monoclinic YInI4 (C2/m)
functional: r2SCAN+rVV10
ΔH_f: -1.21 eV per atom